the gas-phase oxygen transfer RhCl(PF3)2 + N2O → RhOCl(PF3)2 + N2 was studied in ωB97M-V//ωB97X-D3(BJ) (remark: this method missed its lab check on activation energies; a lower saddle may exist; part of the path wasn't followed, so the barrier may be higher; a far lower saddle may exist), where its triplet-path TS enthalpy at 298 K with respect to infinitely separated reactants equals 162.9 kJ/mol. Within ωB97M-V//ωB97X-D3(BJ), gas-phase ligand exchange between SnCl2 and BBr3 to form SnBrCl and BBr2Cl (remark: not checked against measurements) is found to have a singlet TS enthalpy at 298 K with respect to the isolated reactants (step 1 of 2) of -15.2 kJ/mol. Within PW6B95-D3(BJ)//ωB97X-D3(BJ), the gas-phase addition Nb((CH3)3CN)(N(CH3)2)3 + BCl3 → Nb(BCl2NC(CH3)3)(N(CH3)2)3Cl (remark: not checked against measurements) is found to have a singlet TS enthalpy at 298 K with respect to the isolated reactants (step 1 of 2) of -7.0 kJ/mol. Within r2SCAN-D4//ωB97X-D3(BJ), the gas-phase oxidative addition Rh(EtCp) + H2S → RhH(EtCp)(SH) (remark: the same calculation in ωB97M-V missed its lab check on activation energies) is found to have a TS enthalpy at 298 K vs. separated reactants (triplet path, step 2 of 2) of -139.4 kJ/mol.